Calculated properties

Calculations on cubic platinum dialuminide in Fm-3m (CaF2-type, under uniaxial tensile stress along [110]) with RPBE yield a true tensile stress at 1% strain of 1.16 GPa, a true tensile stress at 2.5% strain of 3.03 GPa, a true tensile stress at 5% strain of 6.50 GPa, a true tensile stress at 7.5% strain of 10.2 GPa, a true tensile stress at 10% strain of 13.5 GPa and a true tensile stress at 12.5% strain of 16.2 GPa. Calculations on an O atom (bonded to 1 In and 2 Ga; 3.88 Å from the defect) at an O vacancy (charge +2; the missing O was bonded to 2 In and 1 Ga; nearest metals Ga at 2.1 Å, In at 2.4 Å, In at 2.7 Å, Ga at 3.0 Å and Ga at 3.4 Å) in amorphous InGaO_x (In/Ga = 1/2) with r2SCAN (remark: such values missed their lab check; a learned potential made the glass) yield a nuclear quadrupole coupling constant C_Q of ¹⁷O of -5.81 MHz and a quadrupolar asymmetry parameter ηQ of 0.82. With rev-vdW-DF2//r2SCAN+rVV10, we obtain for an inhibitor layer of pyridine (bound by pyridine → pyridine*) on amorphous Ta2O5 with 4.7 OH per nm² (1.27 nm² cell) (remark: r2SCAN+rVV10 missed its lab check on layers' densities and losses; one more molecule would fit; one patch of a glass that a learned potential made; the slab has a lower form) a number of molecules per unit area at saturation (until sites run out or further molecules gain over 0.5 eV less than the first) of 1.6 molecules per nm². Calculations on the removal of one surface atom as AlI3(g) on bare Al(110) following iodine adsorption, 6.7 × 10¹⁴ cm⁻² I added (surface area of 0.90 nm² per cell) with r2SCAN+rVV10 (remark: not checked against measurements; an upper bound) yield a removal energy of the most easily removed site found, with surface species providing any ligands of 1.92 eV. With rev-vdW-DF2//r2SCAN+rVV10, we obtain for the reaction H2 → H* + H* on clean (001) surface of C54-type TiSi₂ (A = 1.57 nm² per cell) (remark: r2SCAN+rVV10 missed its lab check on barriers; the slab has a lower form) a reaction barrier from the adsorbed state of 0.41 eV and a transition-state level, with the zero of energy at the separated reactants of 0.02 eV. Calculations on an unsupported (111) nanosheet comprising 4 cationic layers of orthorhombic Pca21-ZrO₂ (polar c axis, F⁻ adsorption on the positive face and F-for-O substitution on the negative face, 1 of each per 46 Å² surface cell) with r2SCAN+rVV10 (remark: the same calculation in HSE06 missed its lab check; the k-mesh can miss a band edge) yield a bulk-based ionization potential (IP) of the positive polar face of 7.55 eV and a depth of the bulk valence band maximum below the vacuum level of the negative polar face of 7.24 eV. With DD-PBE0 on r2SCAN+rVV10 geometries, we obtain for CaZrO₃ in its perovskite form ((001) layer biaxially strained by +1%, P21/m space group) (remark: not checked against measurements) a theoretical band gap of 6.08 eV. Calculations on the reaction CH3CH(CH)OH* → CH3CH(C)OH* + H* on Co(0001) with r2SCAN+rVV10//rev-vdW-DF2 (remark: the same calculation in rev-vdW-DF2 missed its lab check) yield a forward barrier Ea,fwd, referenced to the adsorbed reactant of 0.48 eV. Calculations on near-interfacial V_O in an amorphous HfO₂/InGaZn₄O₇ bilayer, both layers amorphous (z = 5.5 Å into a-InGaZn₄O₇ (z = 0 at interface 1), bonding neighbors: 1 In, 3 Zn, EF = 0 at the a-InGaZn₄O₇ VBM, O₂ molecules as chemical potential reference) with HSE06 (remark: one site in one model; a nearby site is lower; a lower state of another sort isn't counted; not converged with the cell's size; a lower structure may be missing; not checked against measurements) yield a formation energy (q = +2) of -1.20 eV. With ωB97M-V/SMD//B3LYP-D4, we obtain for the aqueous cleavage of the Si-O bond of SiF3-OB(OH)2 (a cluster model of borosilicate glass) by HF2⁻ (3 further explicit waters, etchant at 1 mol/L, associative path) (remark: this method missed its lab check) a ΔG‡(25 °C, largest rise from reactants or any earlier minimum) of 19.4 kJ/mol and a common logarithm of the transition-state theory (TST) rate per bond per second in 1 molar etchant at 25 °C of 9.4. With LDA, we obtain for t-HfO₂:Sr (P42/nmc) with 9.38% Sr on the cation sublattice and 4.69% charge-compensating V_O on the O sublattice (σ = 0, single SQS configuration, Hf₂₉Sr₃O₆₁) (remark: the same calculation in r2SCAN+rVV10 missed its lab check; the tetragonal cell is distorted, and is tetragonal only on average) an average clamped static dielectric constant of 25.8, a smallest principal value of εr^S (static) of 23.0, an intermediate principal static dielectric constant at constant strain of 25.5 and a maximum principal static dielectric constant, strain-clamped of 28.9. With rev-vdW-DF2, we obtain for cyclo[CH₂CH₂CH₂CH₂CH](ads) on CoSi₂(111), Si-terminated a shortest C–Si bond length between adsorbate and surface of 1.93 Å and a maximum C-C bond length within the adsorbate of 1.56 Å. With rev-vdW-DF2, we obtain for an adlayer of atomic Rh on Rh(111) (1.01 nm² cell) (remark: lies above a mixture of thinner and denser layers in rev-vdW-DF2) an eΦ at an adsorbate coverage of 4.0 per nm² of 4.83 eV, a layer-averaged Bader charge of the adsorbates at a surface density of 4.0 nm⁻² of -0.01 e, an eΦ at an adsorbate coverage of 6.0 per nm² of 4.78 eV, a layer-averaged Bader charge of the adsorbates at a surface density of 6.0 nm⁻² of -0.02 e, an eΦ at an adsorbate coverage of 7.9 per nm² of 5.02 eV and a layer-averaged Bader charge of the adsorbates at a surface density of 7.9 nm⁻² of -0.03 e. Calculations on a Ga atom (bonded to 4 O at 1.80 to 1.89 Å) in a-InGaZnO₄ at a low density of 5.24 g/cm³ (melt-quench model no. 6, without defects) with HSE06 on r2SCAN geometries (remark: such values missed their lab check; a learned potential made the glass; the sign means little, as η is near 1) yield a nuclear quadrupole coupling constant C_Q of ⁷¹Ga of 15.1 MHz. Calculations on an O atom (bonded to 1 In, 1 Ga and 1 Zn; 3.93 Å from the defect) at an O vacancy holding two H (charge +2; as one H on metal and a hydroxyl; the missing O was bonded to 1 In and 2 Ga; nearest metals Ga at 2.0 Å, In at 2.0 Å, Ga at 2.5 Å, Zn at 3.5 Å and Ga at 3.5 Å) in amorphous phase of In-Ga-Zn-O with 2:3:1 cation stoichiometry with r2SCAN (remark: such values missed their lab check; a learned potential made the glass) yield a nuclear quadrupole coupling constant C_Q of ¹⁷O of 5.94 MHz and a quadrupolar asymmetry parameter ηQ of 0.13. With r2SCAN-D4//ωB97X-D3(BJ), we obtain for the dissociation of SbBr₂(NH₂) into SbBr(NH₂) and Br in the gas phase (remark: not checked against measurements) a BDE at 0 K of 2.93 eV. With PBE0-D3(BJ)//ωB97X-D3(BJ), we obtain for the gas-phase reaction Ru(C2H5)Cp(CO)2 + SiH(OSiH3)3 → RuHCp(CO)2 + Si(OSiH3)3(CH2CH3) (second reactant: a molecular model of a hydride; surface modeled: silica) (remark: not checked against measurements; DFT didn't confirm the whole path; part of the path wasn't followed, so the barrier may be higher) a relative enthalpy ΔH of the singlet TS at 298 K (separated reactants as zero) of 163.8 kJ/mol. Calculations on the reaction butanal → C4H7O* + H* (by C-H scission) on bare Pt(111) (1.07 nm² cell) with r2SCAN+rVV10 (remark: this method missed its lab check on barriers; its electronic state is in doubt) yield a reaction barrier from the adsorbed state of 0.12 eV and a transition-state level, with the zero of energy at the separated reactants of -0.83 eV. With HSE06 on r2SCAN geometries, we obtain for beryllium-doped InP (F-43m) with a dopant concentration of 7.3×10²⁰ atoms/cm³ (3.7% of the indium replaced) (non-SOC calculation, ordered array of charge-neutral dopants, undoped r2SCAN+rVV10 cell parameters) (remark: this method missed its lab check) a theoretical carrier-induced bandgap shift at matched hole density (undoped host, uniform neutralising background) of -0.012 eV, an absorption-edge blueshift for the pristine host with as many holes and a uniform compensating background of 0.377 eV, an optical mass m_opt with the acceptors replaced by host atoms and jellium at the same hole count of 0.496 m0 and an unscreened plasmon energy of the undoped host at matched hole density in a homogeneous neutralizing background of 1.42 eV. With PBE0-D3(BJ)/SMD//B3LYP-D4, we obtain for F⁻-promoted Si–O bond hydrolysis of the SiO₂ cluster model SiF₃-OSiH₃ in water (3 additional explicit H₂O, etchant at 1 mol L⁻¹, associative reaction path) (remark: this method missed its lab check; in ωB97M-V/SMD it lies below a neighboring minimum, so is no barrier from that side) a TS3 Gibbs energy vs. free reactants (2 H transfers, 25 °C) of 3.4 kJ/mol and a free energy of TS5 (3 H transfers) relative to isolated reactants at 25 °C of 18.0 kJ/mol. Calculations on gaseous Ru(acac)(CO)2⁺ (singlet, cation of: (acetylacetonato)dicarbonylruthenium) with ωB97X-D3(BJ) yield a net atomic charge of ruthenium in the Hirshfeld scheme of 0.62 e, a stockholder (Hirshfeld) charge of the coordinated acetylacetonate of 0.13 e and a Hirshfeld fragment charge of each CO ligand of 0.12 e. With ωB97M-V/SMD//B3LYP-D4 with no outer waters, we obtain for [Cu(C₂H₃N₃)(H₂O)₂]+ in aqueous media (T-shaped, singlet, ligand bound by 1 ring N, protonated at ring N; ligand, in any protonation state: 1,2,3-triazole) a net atomic charge of copper from intrinsic atomic orbitals of 0.73 e, an intrinsic atomic orbital charge on the 1,2,3-triazole ligand of 0.15 e, a mean q_IAO per H₂O ligand of 0.06 e and an IAO partial charge of the most positively charged hydrogen atom of 0.443 e. With HSE06 at r2SCAN's lattice, we obtain for N incorporated on the O sublattice in α-aluminium oxide in R-3c (defect charge +3, C1 point symmetry) (remark: the structure may be metastable in r2SCAN) an average distance between the defect N atom and 2 neighboring O atoms of 1.465 Å. With rev-vdW-DF2, we obtain for the band of the umbrella of CH3 bonded to O (mixed with the antisymmetric deformation of CH3 bonded to O; 8 modes per cell) on α-cristobalite SiO₂(101) surface with 4.9 OCH₃/nm² (in-plane cell area of 1.6 nm²) (remark: such values missed their lab check in r2SCAN+rVV10) an intensity-weighted band centre (harmonic) of 1429 cm-1. Calculations on the band of the umbrella of SiH3 bonded to Si (mixed with the wag of SiH2 bonded to C and Si; one mode per cell) at the reacting site after the step Si2H6(g) → Si2H5* + H* (at the two atoms of one dimer (bare Si and bare C)) on bare Si(001)-2×1 (in-plane cell area of 2.4 nm²) with rev-vdW-DF2 (remark: the product may have lower forms) yield a harmonic frequency of 831 cm-1. With r2SCAN, we obtain for substitutional Co (Co_Zr) in the off-centre configuration in orthorhombic zirconium disilicide in Cmcm an Ω_rel (supercell size: 216 sites) of -5.9 Å3, a separation between the defect atom and its nearest Si neighbour of 2.17 Å, an off-centre displacement of the Co defect atom from its site of 0.89 Å and a Bader charge of the Co defect atom of -0.62 e. Calculations on the reaction CH2CN* → CHCN* + H* on Cu(111) with harmonic transition-state theory on optB88-vdW//rev-vdW-DF2 (remark: the same calculation in rev-vdW-DF2 missed its lab check on barriers) yield a log10 of the forward rate constant in s⁻¹ at 200 °C of -1.9, a log10 of the forward rate constant in s⁻¹ at 300 °C of 0.7, a log10 of the forward rate constant in s⁻¹ at 400 °C of 2.5 and a log10 of the reverse rate constant in s⁻¹ at 300 °C, per site at unit coverages of 6.4. With r2SCAN+rVV10 with HSE06 band edges, we obtain for Sn incorporated on the As sublattice in indium(III) arsenide (using elemental reference phases for the atomic chemical potentials) (remark: not checked against measurements) a formation energy with the Fermi level at midgap of 1.74 eV and a lowest-formation-energy charge state at midgap of 0.00 e. Calculations on the band of the rock of CH3 bonded to N (the 4th highest in wavenumber of 4 such; one mode per cell) at the reacting site after the step SiMe3(NMe2) → SiMe3* + NMe2* on bare AlN(10-10) (in-plane cell area of 0.9 nm²) with PBEsol (remark: not checked against measurements; the product may have lower forms) yield an IIR per cell (E ⊥ surface) of 0.0 km/mol. With r2SCAN+rVV10//rev-vdW-DF2, we obtain for the reaction SiHF2* → SiF2* + H* on Mo(110) (remark: the same calculation in rev-vdW-DF2 missed its lab check) a forward barrier Ea,fwd, referenced to the adsorbed reactant of 0.08 eV. Calculations on the gas-phase dissociative electron attachment e⁻ + Nb(NtBu)H → Nb(NtBu) + H⁻ with ωB97M-V//ωB97X-D3(BJ) (remark: not checked against measurements) yield a thermochemical onset at 0 K of 2.13 eV. With HSE06 on r2SCAN geometries, we obtain for a Ga atom (bonded to 4 O; 2.64 Å from the defect) at interstitial H (charge -1; as H on metal; nearest metals In at 1.8 Å, Ga at 2.0 Å, Ga at 2.6 Å, Zn at 2.8 Å and In at 3.4 Å) in amorphous phase of In-Ga-Zn-O with 5:1:3 cation stoichiometry (remark: such values missed their lab check; a learned potential made the glass; usually not the lowest form at this charge) a nuclear quadrupole coupling constant C_Q of ⁷¹Ga of -11.4 MHz.